| crystal | space group | theory | remark | mixing enthalpy with respect to C2/m BaSiS3 and C2/m BaSnS3 [meV per atom] |
|---|---|---|---|---|
| Ba2S6SiSn | C2 | r²SCAN | doubtful: the cell and its end members may not have kept one structure | 19.80 |